the reaction Ru(C2H5)Cp(CO)2* → RuCp(CO)2* + C2H5* on Ru(0001) precovered with 7.5 CO per nm² (1.59 nm² surface supercell) was studied in rev-vdW-DF2, where its breaking Ru-C bond distance at the TS equals 2.63 Å, its abs(ν_imag) at the TS, rigid slab equals 307 cm^-1, its net Bader charge of the adsorbate at the transition state equals -0.48 e and its ΔE_ZPE‡ for the forward reaction equals -0.07 eV.